## Cu7Sn (Fm-3m), Bi_Sn center, site fraction 1/4
PET-MAD-S 1.6 (machine-learned potential) results
substitution energy: 1.32 eV